First-principles data

Calculations on polonium(IV) oxide (Fm-3m) with the relaxation of a second structure type (r2SCAN) yield a calculated Kohn–Sham gap change on transformation to the rutile phase of -0.81 eV and a ΔV/V_initial (initial phase → rutile phase) of 16.3 %. Calculations on IrSi2 (Fm-3m) with the relaxation of a second structure type (r2SCAN) yield a calculated Kohn–Sham gap change on transformation to the rutile phase of 0.00 eV and a ΔV/V_initial (initial phase → rutile phase) of 19.9 %.